Calculated properties

| compound | case | theory | remark | result |
|---|---|---|---|---|
| bare Al(111) | C atom (bonded to H and 2 C) of intact adsorbed hexafluoroacetylacetone (enol), coverage 0.91 per nm² | RPBE ΔSCF on r²SCAN+rVV10 geometries | its lab check passed, but had no case like this | core-level C 1s binding energy (from the Fermi level, calibrated to one measured line) 284.45 eV |
| clean Rh(111) surface | C atom (in C5H5; bonded to H and 2 C, and to Rh of the surface; one of 5 alike) of reacted RuCp2 (split into C5H5Ru (on Rh) and C5H5 (on Rh)), coverage = 1.01/nm2 | RPBE ΔSCF on r²SCAN+rVV10 geometries | its lab check passed, but had no case like this; other products may be lower | core-level C 1s binding energy (from the Fermi level, calibrated to one measured line) 284.20 eV |
| α-cristobalite SiO2(101) surface with 2.4 OSi(CH3)3 and 2.4 OH groups per nm² | C atom (in a molecule with no bond to the surface; bonded to H and 2 C; one of 4 alike) of intact adsorbed benzotriazole, coverage = 0.61/nm2 | PBEsol ΔSCF on r²SCAN+rVV10 geometries | its lab check passed, but had no case like this; one of several forms of this termination | core-level C 1s binding energy (from the vacuum level of the adsorbate-free surface, calibrated to one measured line) 289.96 eV |
| clean cubic TaN(100) in a distorted geometry | C atom (bonded to 2 H, C and Zn, and to Ta of the surface; one of 2 alike) of intact adsorbed ZnEt2, coverage = 0.65/nm2 | PBEsol ΔSCF on r²SCAN+rVV10 geometries | its lab check passed, but had no case like this; the thin slab distorts; the surface is metastable, as it has a lower form; the slab is probably too thin, so it may be 0.4 eV off | core-level C 1s binding energy (from the Fermi level, calibrated to one measured line) 284.74 eV |
| clean Ir(111) surface | C atom (in C8H20N2Si; bonded to N and 3 C; C-N 1.49 Å, C-C 1.53 Å) of reacted SiH2(NHtBu)2 (split into C8H20N2Si (on Ir) and 2 × H (on Ir)), coverage = 0.63/nm2 | RPBE ΔSCF on r²SCAN+rVV10 geometries | its lab check passed, but had no case like this; other products may be lower; a charge-transfer final state, so the main line may lie higher | core-level C 1s binding energy (from the Fermi level, calibrated to one measured line) 285.75 eV |
| hydroxylated bixbyite Y2O3(111), with 3.1 bridging OH per nm² | C atom (in CH3O3S; bonded to 3 H and S) of the adsorbed product of the step OH* + MeSO3H → O3SMe* + H2O, coverage 0.52 per nm² | PBEsol ΔSCF on r²SCAN+rVV10 geometries | its lab check passed, but had no case like this; the product may have lower forms | core-level C 1s binding energy (from the vacuum level of the adsorbate-free surface, calibrated to one measured line) 290.73 eV |
| clean Cu(111) surface | C atom (bonded to O and 2 C; one of 2 alike) of intact adsorbed 2,2,6,6-tetramethyl-3,5-heptanedione (enol), coverage = 0.67/nm2 | r²SCAN ΔSCF on r²SCAN+rVV10 geometries | its lab check passed, but had no case like this | core-level C 1s binding energy (from the Fermi level, calibrated to one measured line) 285.85 eV |
| Ru(0001) with 1 ML of H in fcc sites | C atom (in a molecule with no bond to the surface; bonded to H and 2 C; one of 5 alike) of intact adsorbed PhSH, coverage = 0.99/nm2 | r²SCAN ΔSCF on r²SCAN+rVV10 geometries | its lab check passed, but had no case like this; a charge-transfer final state, so the main line may lie higher | core-level C 1s binding energy (from the Fermi level, calibrated to one measured line) 284.26 eV |
| hydroxylated monoclinic ZrO2(-111), with 4.5 bridging OH per nm² | C atom (bonded to 3 H and N; one of 8 alike) of intact adsorbed Hf(NMe2)4, coverage 0.75 per nm² | PBEsol ΔSCF on r²SCAN+rVV10 geometries | its lab check passed, but had no case like this; a bond of the surface opens | core-level C 1s binding energy (from the vacuum level of the adsorbate-free surface, calibrated to one measured line) 289.82 eV |
| Si0.5Ge0.5(100)-(2×1):Cl with one Cl per dimer atom | C atom (bonded to H and 2 C; one of 5 alike) of intact adsorbed aniline, coverage = 0.82/nm2 | HSE06 ΔSCF on r²SCAN+rVV10 geometries | one random arrangement of the alloy | core-level C 1s binding energy (from the vacuum level of the adsorbate-free surface, calibrated to one measured line) 290.39 eV |
| α-Al2O3 (0001) (hydroxylated, bridging OH: 15.3 nm⁻²) | C atom (in a molecule with no bond to the surface; bonded to 2 H, O and C) of intact adsorbed BuOH, coverage = 0.73/nm2 | r²SCAN ΔSCF on r²SCAN+rVV10 geometries | - | core-level C 1s binding energy (from the vacuum level of the adsorbate-free surface, calibrated to one measured line) 291.04 eV |
| bare (111) face of Cu2O | C atom (bonded to H and 2 O) of intact adsorbed HCOOH, coverage = 0.81/nm2 | PBEsol ΔSCF on r²SCAN+rVV10 geometries | its lab check passed, but had no case like this; another termination may be more stable; the surface is metastable, as it has a lower form; partly dissociated, with a bond stretched by over 18%; includes a rearrangement of the slab; less sure, as electrons probably drifted into a level that the hole pulls down | core-level C 1s binding energy (from the vacuum level of the adsorbate-free surface, calibrated to one measured line) 292.93 eV |